With r²SCAN+rVV10, we obtain for BeMgTe2 (Pmn21, orthorhombic) a compression modulus of 47 GPa.